Task: estimate the r2SCAN result for La on the Hf sublattice at the (011) twin boundary of monoclinic HfO2 (substitution for Hf, distance to boundary plane 3.0 Å, q = -1, one solute atom every 1.13 nm²) (remark: not checked against measurements; no finite-size charge correction; the two grains differ in potential).
Answer: segregation energy from a substitutional site in bulk HfO2 (negative if bound) -0.71 eV